DFT results

Task: estimate the WC result for the point defect Te_Br in Li2ClBr in P-4m2, No. 115 (1 in 8).
Answer: total magnetic moment per cell 1 μ_B and maximum atom-resolved spin moment 0.700 μ_B

Task: estimate the PBEsol result for Cu substituting for Al in delafossite AgAlO2 in R-3m (1 in 7).
Answer: total magnetic moment per cell 2 μ_B and maximum atom-resolved spin moment 0.825 μ_B

Q: What does AM05 give for the point defect V_H^{×} in K3H2F in I4/mmm, No. 139 (30-atom cell)?
A: The total magnetic moment per cell is 1 μ_B and the maximum atom-resolved spin moment is 0.145 μ_B.

Q: What does HSE06 give for the point defect Na_Ga in cubic gallium antimonide (1 in 16) (remark: doubtful)?
A: The total magnetic moment per cell is 0.250 μ_B and the maximum atom-resolved spin moment is 0.026 μ_B.